crystal & space group & system & theory & remark & surface energy per unit area [J/m²] \\
\hline
calcium yttrium platinum silicide (Ca₄Y₆Pt₇Si₃) & Amm2, no. 38 & (001) facet & r2SCAN+rVV10 & - & 0.82 \\
CsLaPt4 & P3m1 & (0001) surface & r2SCAN+rVV10 & - & 0.06 \\
intermetallic La₃Mg₃Ni₂Zn & P6̄2m, no. 189 & (202̄1) facet, no spin & r2SCAN & - & 0.93 \\
barium aluminum thorium nitride (BaAl₂ThN₄) & P2₁, no. 4 & (100) facet & r2SCAN+rVV10 & - & 1.05 \\
K₇CuSc₈Cl₁₆F₁₆ & Fmm2, no. 42 & (100) facet & r2SCAN & - & 0.39 \\
actinium gallium germanide (AcGaGe) & P6/mmm, no. 191 & (101̄2) facet & r2SCAN & - & 0.81 \\
L12 ScAl3 & Pm-3m & (221) surface & r2SCAN+rVV10 & - & 1.67 \\
hafnium disilicide (HfSi₂) & Cmmm, no. 65 & (010) facet & r2SCAN & - & 1.57 \\
potassium hafnium iodide (K₂HfI₆) & P3̄, no. 147 & (011̄2) facet & rev-vdW-DF2 & - & 0.14 \\
Pa₂N₂Te & P3̄m1, no. 164 & (011̄1) facet & r2SCAN+rVV10 & - & 1.04 \\
barium palladium germanide (BaPdGe₃) & I4mm, no. 107 & (110) facet & r2SCAN+rVV10 & - & 0.95 \\
intermetallic PtGa₄ & P4/mmm, no. 123 & (100) facet & r2SCAN & - & 0.75 \\
intermetallic LaAu & Fm3̄m, no. 225 & (100) facet & PBE & - & 0.56 \\
lithium hexafluoroarsenate (LiAsF₆) & P4₂/m, no. 84 & (112) facet & r2SCAN+rVV10 & - & 0.23 \\
barium rhodium boride (BaRh₂B₂) & I4/mmm, no. 139 & (001) facet, another cut & r2SCAN & - & 1.16 \\
half-Heusler VRuSb & - & (111) facet & r2SCAN+rVV10 & may be polar & 2.12 \\
HfAsSe & P4/nmm & (001) surface & r2SCAN+rVV10 & - & 0.54 \\
cubic antiperovskite Ca₃SiO & - & (211) facet & r2SCAN+rVV10 & - & 1.18 \\
hexagonal nickel selenide & - & (112̄1) facet & r2SCAN & may be polar & 0.80 \\
Cs₂YbI₂F₂ & I4/mmm, no. 139 & (001) facet, another cut & r2SCAN+rVV10 & perhaps lowered by a distortion & 0.42 \\
barium nickel carbide (BaNiC) & Pnma, no. 62 & (001) facet & r2SCAN & - & 0.66 \\
hafnium silicate (HfSiO₄) & I4₁/amd, no. 141 & (110) facet & r2SCAN+rVV10 & - & 1.73 \\
intermetallic La₃Ac & Pm3̄m, no. 221 & (110) facet & PBE & - & 0.73 \\
defect chalcopyrite mercury thiogallate & I4̄, no. 82 & (101) facet & r2SCAN+rVV10 & - & 0.59 \\
Y₃H₅Se & P4/nmm, no. 129 & (001) facet & r2SCAN+rVV10 & - & 0.34 \\
barium copper phosphide (BaCuP) & P6₃/mmc, no. 194 & (112̄2) facet & r2SCAN & - & 0.74 \\
Hf2Pb & I4/mmm & (103) surface & r2SCAN+rVV10 & - & 1.66 \\
Sc3AgO & Pm-3m & (100) surface & r2SCAN & - & 1.34 \\
Cs3W2Co4As6 & I4/mmm & (001) surface, another cut & r2SCAN & - & 0.64 \\
molybdenum dihydride (MoH₂) & Fm3̄m, no. 225 & (111) facet & r2SCAN+rVV10 & - & 1.41 \\
barium holmium nickel oxide (BaHo₂NiO₅) & P4/mbm, no. 127 & (101) facet, no spin & r2SCAN & - & 1.41 \\
YbPtZn & Pnma & (101) surface & r2SCAN & - & 1.21 \\